Compound & Space group & Case & Functional & Remark & Result \\
\hline
dissociation of adsorbed (CH$_3$)$_3$CN into adsorbed CH$_3$C(CH$_2$)(CH$_3$)N and H on Mo(111) & - & - & r²SCAN+rVV10//rev-vdW-DF2 & the same calculation in rev-vdW-DF2 missed its lab check & activation barrier from the adsorbed reactant 0.65 eV \\
bixbyite indium(III) oxide & Ia$\bar{3}$ & $\mathrm{Be_{In}}$ center, Be displaced from the C2 In site on relaxation, q = -1, without phonon-carrier scattering, 1×10²⁰ defects/cm³ & HSE06 (partly with r²SCAN force constants) + T-matrix and Boltzmann transport & the same calculation in r2SCAN missed its lab check on dopants that give free carriers; the defect's scattering is probably a little low & mean phonon-defect scattering rate from the force-constant change alone (0.5 THz) 0.042 ns⁻¹; mean phonon-defect scattering rate from the force-constant change alone (1 THz) 0.73 ns⁻¹; mean phonon-defect scattering rate from the force-constant change alone (1.5 THz) 4.7 ns⁻¹; mean phonon-defect scattering rate from the force-constant change alone (2 THz) 21 ns⁻¹; mean phonon-defect scattering rate from the force-constant change alone (3 THz) 89 ns⁻¹; mean phonon-defect scattering rate from the force-constant change alone (4 THz) 97 ns⁻¹ \\